Computed values

AsSe (C2/m, No. 12) by r2SCAN+rVV10 → energy of formation -0.08 eV per atom [measured: As4Se4 (monoclinic, P21/c): formation enthalpy = -154 kJ/mol (298.15 K)]
Be₄AlHC₂O (P6₃mc, No. 186) by HSE06 hybrid DFT → calculated least direct gap 3.87 eV
Ba3O2(O2) (C2/m) by r2SCAN meta-GGA → density 5.84 g/cm³, energy above competing phases 11 meV/atom, cohesive energy 4.96 eV/atom
AgScC (I4mm, No. 107) by r2SCAN meta-GGA → density 6.21 g/cm³, energy above competing phases 95 meV/atom, cohesive energy 5.14 eV/atom, states at Fermi level 0.30 per eV per atom
CaMn2GeN4 (P1) by r2SCAN meta-GGA → largest atomic moment 3.54 μB, magnetisation 0.00 T, size of the spin polarisation at Fermi level 0.00 %, lead of parallel spins over the best other order -101 meV per magnetic atom
PtLiSb (P6₃/mmc, No. 194) by a learned potential, on a structure that the potential relaxed and DFT didn't → volume by a learned potential, on a structure that it relaxed and DFT didn't 17.25 Å³ per atom, formation energy by a learned potential, on a structure that it relaxed and DFT didn't -0.588 eV per atom, energy above rivals by a learned potential, on a structure that it relaxed and DFT didn't 56 meV per atom
SnInNb (Fddd, No. 70) by r2SCAN meta-GGA → energy of formation -0.05 eV per atom
CdK₄AsP (R3m, No. 160) by r2SCAN meta-GGA → calculated band gap 1.06 eV
NbSeF₂ (P4/nmm, No. 129) by r2SCAN+rVV10 → energy of formation -2.33 eV per atom
Mn₃BaSe₄ (Cmcm, No. 63) by r2SCAN meta-GGA → density 5.30 g/cm³, energy above competing phases 105 meV/atom, cohesive energy 3.94 eV/atom
SrC₂ (R3̄m, No. 166) by r2SCAN meta-GGA → calculated band gap 0.00 eV
GeSe (P2₁/m, No. 11) by optB86b-vdW → net moment 0.00 μB per atom
Ga₆Ni₄Fe (Immm, No. 71) by r2SCAN meta-GGA → density 8.41 g/cm³, energy above competing phases 95 meV/atom, cohesive energy 3.96 eV/atom, states at Fermi level 0.31 per eV per atom
CrIr2 (Cmcm) by r2SCAN meta-GGA → energy of formation -0.17 eV per atom
MoTaSr₂O₆ (I4/m, No. 87) by HSE06 hybrid DFT → calculated band gap 1.74 eV
Li₃BP₂O₈ (P1̄, No. 2) by an optimally tuned hybrid (PBE-based) → calculated excess of the least direct gap over the band gap, by the optimally tuned hybrid 0.00 eV, tuned share of exact exchange at short range 38.0 %, spread of the Wannier function that it's tuned on 0.82 Å²
Mn2FeGe (I-4m2), (001) surface by r2SCAN meta-GGA → surface energy 1.71 J/m²
Ni₂Ca (P6/mmm, No. 191) by r2SCAN meta-GGA → density 4.92 g/cm³, energy above competing phases 113 meV/atom, cohesive energy 3.80 eV/atom, states at Fermi level 0.79 per eV per atom
SnPd₂S₁₂ (P1, No. 1) by r2SCAN+rVV10 → volume 23.5 Å³ per atom
Zn3InAlN4 (Pnma) by r2SCAN meta-GGA → net moment 0.00 μB per atom
Sn₆PbGeS₈ (Cm, No. 8) by HSE06 hybrid DFT → calculated band gap 1.15 eV
Li₂O (P6̄, No. 174) by HSE06 hybrid DFT → calculated band gap 6.88 eV [measured: Li2O (Fm-3m): band gap = 8.0 eV (single crystal)]
Ir₂TiO₆ (P2₁/c, No. 14) by r2SCAN meta-GGA → volume 10.6 Å³ per atom
Al₂SrBa₂N₄ (C2/c, No. 15) by r2SCAN meta-GGA → energy of formation -1.09 eV per atom